H interstitial near the amorphous La2O3/amorphous SiO2 interface, site in a-SiO2 at 3.5 Å from interface no. 2, bound to 1 O in the +1 state and to 1 Si in the -1 state by TASK (remark: one site in one model; a metastable level in HSE06; not converged with the cell's size; its depth differs with its charge; the same calculation in HSE06 missed its lab check) → (+1/0) charge transition level above the VBM of amorphous La2O3 4.67 eV, (0/-1) charge transition level above the VBM of amorphous La2O3 0.63 eV